InOCl/MgAl<sub>2</sub>S<sub>4</sub> vdW heterojunction
functional: r2SCAN+rVV10
binding energy between the layers: 9.74 meV Å⁻²
interlayer distance d: 3.44 Å
interface dipole energy: -0.00654 eV